Calculated properties

compound	space group	case	method	result
Cd₃Al₂GaAs₃Se₃	Cm	-	DFT-r2SCAN	m_h* (harmonic average over directions) 0.216 m0; Hill shear modulus 28.42 GPa; modulus of elasticity (Hill average) 74.00 GPa; alloy formation enthalpy from the R3m parent compounds CdAlAsSe and CdGaAsSe 0.970 meV atom⁻¹; ν_VRH 0.302; aggregate compressional wave velocity V_P 4.468 km s⁻¹
Tl2HgSnS4	C2	-	DFT-r2SCAN	m_h* (harmonic average over directions) 0.608 m0
MgBeGe₂P₃Sb	P1	-	r2SCAN+rVV10	m_h* (harmonic average over directions) 0.267 m0
Sr₆TeS₄Se	C2/m	-	DFT-r2SCAN	m_h* (harmonic average over directions) 0.546 m0; alloy formation enthalpy from the C2/m parent compounds Sr₆S₅Se and Sr₆Te₅Se 28.48 meV atom⁻¹
PbSnTe₂	Amm2	2D sheet, 3 layers	rSCAN	m_h* (harmonic average over directions) 0.123 m0
Zn₇S₃Te₃Se	Cm	-	DFT-r2SCAN	m_h* (harmonic average over directions) 0.317 m0; alloy formation enthalpy from the Imm2 parent compounds Zn₇S₃Te₄ and Zn₇S₃Se₄ 4.117 meV atom⁻¹
wolframite-type InVO4	P2/c	-	DFT-PBEsol	m_h* (harmonic average over directions) 1.129 m0
Sr₄PSbI₂	P2/m	-	DFT-PBEsol	m_h* (harmonic average over directions) 0.509 m0; Hill shear modulus 16.63 GPa; modulus of elasticity (Hill average) 41.57 GPa; ν_VRH 0.250; aggregate compressional wave velocity V_P 3.380 km s⁻¹; isotropic aggregate V_S 1.951 km s⁻¹